Simulation summary

crystal & case & theory & remark & principal ¹³C hyperfine value (smallest in size) [MHz] & principal ¹³C hyperfine value (middle in size) [MHz] & principal ¹³C hyperfine value (largest in size) [MHz] & core-polarization part of the isotropic ¹³C hyperfine coupling [MHz] \\
\hline
diamond (carbon) & C_i-As_C complex, charge 0, spin 1/2, about Cs symmetry, nucleus: C with 4 C at 1.45 to 1.58 Å, 2.22 Å from the atom with the most spin, mean of 2 alike & hybrid DFT (HSE06) & its atoms moved far from the named sites & 60.3 & 61.4 & 77.4 & -3.99 \\
4H-carborundum & complex of a vanadium dopant on a Si site and a F dopant on a C site, 4H polytype, charge +2, spin 1, on the hexagonal site of C and the quasi-cubic site of Si, about C1 symmetry, nucleus: C with 3 Si at 1.86 to 1.87 Å and 1 V at 2.03 Å, 2.03 Å from the atom with the most spin & hybrid DFT (HSE06) & - & -14.6 & -14.9 & -16.1 & 2.02 \\